Calculated properties

## gas-phase formation of SiCl₃F and SiHF₃ from SiHCl₃ and SiF₄ via ligand exchange
r2SCAN-D4//ωB97X-D3(BJ) results
remark: not checked against measurements
enthalpy of reaction at 298 K: 4.9 kJ/mol

## abstraction reaction SiH₂I₂ + GeH₃ → SiH₂I + GeH₃I in the gas phase
CCSD(T)//ωB97X-D3(BJ) results
enthalpy of reaction at 298 K: 18.4 kJ/mol

## the gas-phase protolysis Ti(N(CH3)2)4 + CH3CH(CH3)OH → Ti(CH3CH(CH3)O)(N(CH3)2)3 + HN(CH3)2
PBE0-D3(BJ)//ωB97X-D3(BJ) results
remark: the same calculation in ωB97M-V missed its lab check on transition metals' reaction enthalpies
enthalpy of reaction at 298 K: -64.2 kJ/mol

## the gas-phase ligand exchange Ti(N(CH3)2)2Cl2 + AlCl3 → Ti(N(CH3)2)Cl3 + Al(N(CH3)2)Cl2
PW6B95-D3(BJ)//ωB97X-D3(BJ) results
remark: not checked against measurements
enthalpy of reaction at 298 K: 0.4 kJ/mol

## gas-phase OA reaction Rh(hfac)(CO)₂ + H₂O ⟶ RhH(hfac)(OH)(CO)₂, hfac: hexafluoroacetylacetonate
r2SCAN-D4//ωB97X-D3(BJ) results
remark: the same calculation in ωB97M-V missed its lab check on transition metals' reaction enthalpies
enthalpy of reaction at 298 K: 83.1 kJ/mol

## the gas-phase ligand exchange SiHCl2CH3 + Al(CH3)3 → SiCl2(CH3)2 + AlH(CH3)2
r2SCAN-D4//ωB97X-D3(BJ) results
remark: not checked against measurements
enthalpy of reaction at 298 K: -13.3 kJ/mol

## the gas-phase abstraction ScBr3 + CH3 → ScBr2 + CH3Br
r2SCAN-D4//ωB97X-D3(BJ) results
remark: the same calculation in ωB97M-V missed its lab check on transition metals' reaction enthalpies
enthalpy of reaction at 298 K: 172.1 kJ/mol

## gas-phase reaction of Al(N(CH₃)₂)3 with NH₂ to form Al(CH₃NCH₂)(N(CH₃)₂)2 and NH₃
r2SCAN-D4//ωB97X-D3(BJ) results
enthalpy of reaction at 298 K: -69.5 kJ/mol

## gas-phase conversion of W(CH₃)₆ to W(CH₃)₅Cl via protonolysis by HCl with release of CH₄
r2SCAN-D4//ωB97X-D3(BJ) results
remark: the same calculation in ωB97M-V missed its lab check on transition metals' reaction enthalpies
enthalpy of reaction at 298 K: -161.4 kJ/mol

## gas-phase formation of IrH₄F₂ and BH₂F from IrH₃F₃ and BH₃ via ligand exchange
ωB97M-V//ωB97X-D3(BJ) results
remark: not checked against measurements; a species has a lower, rearranged form; strong spin-orbit coupling is left out; a species is a high-lying quartet, not what would really form
enthalpy of reaction at 298 K: -163.2 kJ/mol
Gibbs free energy of reaction at 100 °C and 1 bar: -171.4 kJ/mol
Gibbs free energy of reaction at 200 °C and 1 bar: -173.4 kJ/mol
Gibbs free energy of reaction at 300 °C and 1 bar: -175.5 kJ/mol
Gibbs free energy of reaction at 400 °C and 1 bar: -177.5 kJ/mol

## the gas-phase insertion SiCl(CH3)3 + SiHCl → CH3SiHClSiCl(CH3)CH3
PBE0-D3(BJ)//ωB97X-D3(BJ) results
enthalpy of reaction at 298 K: -203.3 kJ/mol

## gas-phase conversion of Sc(NH₂)Br₂ to Sc(NH₂)₂Br via protonolysis by NH₃ with release of HBr
PW6B95-D3(BJ)//ωB97X-D3(BJ) results
remark: the same calculation in ωB97M-V missed its lab check on transition metals' reaction enthalpies
enthalpy of reaction at 298 K: 110.2 kJ/mol

## homogeneous gas-phase ligand metathesis Hf(CH₃O)₄ + SiH₃N(CH₃)₂ → Hf(N(CH₃)₂)(CH₃O)₃ + SiH₃OCH₃
r2SCAN-D4//ωB97X-D3(BJ) results
remark: not checked against measurements
enthalpy of reaction at 298 K: 29.5 kJ/mol

## gas-phase reaction CH2CCHCHCHCCH → CHCCHCCHCCH + H2
RPBE//PBE0-D3(BJ) results
remark: not checked against measurements
reaction enthalpy at 298 K: 192.5 kJ/mol

## the gas-phase abstraction Al(C2H5)3 + O → Al(CH3CH)(C2H5)2 + OH
PBE0-D3(BJ)//ωB97X-D3(BJ) results
enthalpy of reaction at 298 K: -50.1 kJ/mol

## protolytic cleavage of a ligand from Ga(C₂H₅)₃ by CH₃C(O)OH yielding Ga(CH₃C(O)O)(C₂H₅)₂ and C₂H₆ in the gas phase
r2SCAN-D4//ωB97X-D3(BJ) results
enthalpy of reaction at 298 K: -176.2 kJ/mol

## the gas-phase protolysis ZrHCl3 + H2 → ZrH2Cl2 + HCl
ωB97M-V//ωB97X-D3(BJ) results
remark: this method missed its lab check on transition metals' reaction enthalpies
enthalpy of reaction at 298 K: 195.9 kJ/mol
Gibbs free energy of reaction at 100 °C and 1 bar: 185.1 kJ/mol
Gibbs free energy of reaction at 200 °C and 1 bar: 182.0 kJ/mol
Gibbs free energy of reaction at 300 °C and 1 bar: 179.1 kJ/mol
Gibbs free energy of reaction at 400 °C and 1 bar: 176.1 kJ/mol

## the gas-phase ligand exchange B(CH2CH3)(CH3)2 + Zn(C2H5)2 → B(CH2CH3)2(CH3) + Zn(C2H5)(CH3)
PW6B95-D3(BJ)//ωB97X-D3(BJ) results
remark: not checked against measurements
enthalpy of reaction at 298 K: -11.7 kJ/mol

## the gas-phase protolysis Nb(CH3)3Cl2 + HCOOH → Nb(HCOO)(CH3)3Cl + HCl
r2SCAN-D4//ωB97X-D3(BJ) results
remark: the same calculation in ωB97M-V missed its lab check on transition metals' reaction enthalpies
enthalpy of reaction at 298 K: 13.3 kJ/mol

## gas-phase conversion of Ta(NH₂)₃Br₂ to Ta(NH₂)₄Br via protonolysis by NH₃ with release of HBr
PBE0-D3(BJ)//ωB97X-D3(BJ) results
remark: the same calculation in ωB97M-V missed its lab check on transition metals' reaction enthalpies
enthalpy of reaction at 298 K: 69.1 kJ/mol

## the gas-phase reaction Ru(C2H5)Cp(CO)2 + SiCl(OSiH3)3 → Ru(C2H5)Cl(CO)2 + Si(OSiH3)3(cyclo[CHCHCHCHCH]), second reactant: a molecular model of a chloride; surface modeled: silica
ωB97M-V//ωB97X-D3(BJ) results
remark: not checked against measurements
enthalpy of reaction at 298 K: 171.8 kJ/mol
Gibbs free energy of reaction at 100 °C and 1 bar: 170.4 kJ/mol
Gibbs free energy of reaction at 200 °C and 1 bar: 169.2 kJ/mol
Gibbs free energy of reaction at 300 °C and 1 bar: 167.9 kJ/mol
Gibbs free energy of reaction at 400 °C and 1 bar: 166.4 kJ/mol

## gas-phase conversion of In(CH₃)₂Cl to In(CH₃)Cl₂ via protonolysis by HCl with release of CH₄
PW6B95-D3(BJ)//ωB97X-D3(BJ) results
enthalpy of reaction at 298 K: -135.3 kJ/mol

## gas-phase ligand exchange TaH3Cp2 + SiH2Cl2 → TaH2Cp2Cl + SiH3Cl
PW6B95-D3(BJ)//ωB97X-D3(BJ) results
remark: not checked against measurements
enthalpy of reaction at 298 K: 5.0 kJ/mol

## the gas-phase ligand exchange Ni(CH2CHCH2)Cp + Ga(CH3)3 → Ni(CH3)Cp + Ga(CH2CHCH2)(CH3)2
CCSD(T)//ωB97X-D3(BJ) results
remark: not checked against measurements; a large T1 diagnostic
enthalpy of reaction at 298 K: 168.4 kJ/mol

## gas-phase conversion of Ga(CH₃)F₂ to GaF₃ via protonolysis by HF with release of CH₄
PW6B95-D3(BJ)//ωB97X-D3(BJ) results
enthalpy of reaction at 298 K: -56.2 kJ/mol

## the gas-phase protolysis SiHF(CH3)2 + HF → SiHF2CH3 + CH4
CCSD(T)//ωB97X-D3(BJ) results
enthalpy of reaction at 298 K: -152.8 kJ/mol

## gas-phase formation of TaH₃Cl₂ and SiH₃CH₃ from TaH₂(CH₃)Cl₂ and SiH₄ via ligand exchange
ωB97M-V//ωB97X-D3(BJ) results
remark: not checked against measurements
enthalpy of reaction at 298 K: -4.8 kJ/mol
Gibbs free energy of reaction at 100 °C and 1 bar: -10.2 kJ/mol
Gibbs free energy of reaction at 200 °C and 1 bar: -12.2 kJ/mol
Gibbs free energy of reaction at 300 °C and 1 bar: -14.4 kJ/mol
Gibbs free energy of reaction at 400 °C and 1 bar: -16.5 kJ/mol

## the gas-phase ligand exchange MoI4 + SiH3N(CH3)2 → Mo(N(CH3)2)I3 + SiH3I
PBE0-D3(BJ)//ωB97X-D3(BJ) results
remark: not checked against measurements
enthalpy of reaction at 298 K: -13.2 kJ/mol

## gas-phase reaction MoH2Cp2 + Si(OCH3)(OSiH3)3 → MoH(CH3O)Cp2 + SiH(OSiH3)3, second reactant: a molecular model of a methoxy group; surface modeled: silica
r2SCAN-D4//ωB97X-D3(BJ) results
remark: not checked against measurements
enthalpy of reaction at 298 K: 130.0 kJ/mol

## the gas-phase protolysis In(CH3)2(NH2) + NH3 → In(CH3)(NH2)2 + CH4
CCSD(T)//ωB97X-D3(BJ) results
enthalpy of reaction at 298 K: -32.8 kJ/mol

## gas-phase protolysis Ir(MeCp)(cod) + N2H4 → Ir(NH2NH)(cod) + MeCpH, MeCpH: 1-methylcyclopentadiene, cod: 1,5-cyclooctadiene
r2SCAN-D4//ωB97X-D3(BJ) results
remark: the same calculation in ωB97M-V missed its lab check on transition metals' reaction enthalpies
enthalpy of reaction at 298 K: 125.9 kJ/mol

## gas-phase protolysis TaH3Cp2 + CH3SH → TaH2(CH3S)Cp2 + H2
PW6B95-D3(BJ)//ωB97X-D3(BJ) results
remark: the same calculation in ωB97M-V missed its lab check on transition metals' reaction enthalpies
enthalpy of reaction at 298 K: -53.8 kJ/mol